Ti<sub>2</sub>N (space group R-3m, rhombohedral)
functional: DFT (r2SCAN)
plasma frequency: 3.29 eV
rms Fermi velocity: 3.60 ×10⁵ m/s
resistivity times mean free path: 17.1 ×10⁻¹⁶ Ω m²
lowest plasma frequency: 2.08 eV
highest plasma frequency: 3.76 eV
resistivity times mean free path along best axis: 13.2 ×10⁻¹⁶ Ω m²

RhPd<sub>14</sub>Sb (space group Amm2, orthorhombic)
functional: DFT (r2SCAN)
plasma frequency: 3.21 eV
rms Fermi velocity: 2.23 ×10⁵ m/s
resistivity times mean free path: 13.0 ×10⁻¹⁶ Ω m²
lowest plasma frequency: 2.53 eV
highest plasma frequency: 3.52 eV
resistivity times mean free path along best axis: 10.8 ×10⁻¹⁶ Ω m²